In5Nb2 (P4/mbm, tetragonal) | PET-OMAD-S (machine-learned potential) | lowest zone-centre optic mode frequency (negative when imaginary): 48.95 cm-1
La2CoSi (R3m) | GGA-PBEsol | lowest zone-centre optic mode frequency (negative when imaginary): 54.51 cm-1
BrHK2S (P2_1/m, monoclinic) | GGA-PBEsol | lowest zone-centre optic mode frequency (negative when imaginary): 41.81 cm-1
AlNi5 (P-62m, hexagonal) | GGA-PBEsol | lowest zone-centre optic mode frequency (negative when imaginary): 153.6 cm-1
Fe2MnNi2 (P4/mmm, tetragonal) | MACE-MPA-0 (machine-learned potential) (remark: doubtful: it relaxed to a cell whose proportions differ from the given one's by over 8%) | lowest zone-centre optic mode frequency (negative when imaginary): 66.86 cm-1
Se6Ti2Zr (C2/m, monoclinic) | rVV10 | lowest zone-centre optic mode frequency (negative when imaginary): -47.77 cm-1
MoTa5W4 (P4/mmm, tetragonal) | EAM (force field) | lowest zone-centre optic mode frequency (negative when imaginary): 50.23 cm-1
ZrTi2Fe3 (P4/mmm) | GGA-PBEsol | lowest zone-centre optic mode frequency (negative when imaginary): 98.08 cm-1